Simulation summary

| crystal | symmetry | system | theory | remark | spin density integrated over the atom's Voronoi cell [electrons] |
|---|---|---|---|---|---|
| HfO2 | Pca21 | Ta on Hf's site next to Y on Hf's site, charge -1, spin 1/2, about C1 symmetry, nucleus: Y with 7 O at 2.19 to 2.35 Å, part of the defect, 3.7 Å from the atom with the most spin | DD-PBE0 on HSE06 geometries | the electron may be partly the host's own | 0.000 |
| 4H-SiC | - | As replacing Si next to vanadium replacing Si, 4H polytype, charge +1, spin 1/2, on the hexagonal site of Si and the quasi-cubic site of Si, about Cs symmetry, nucleus: C with 3 Si at 1.87 Å and 1 V at 1.97 Å, 1.97 Å from the atom with the most spin | r²SCAN on HSE06 geometries | - | -0.001 |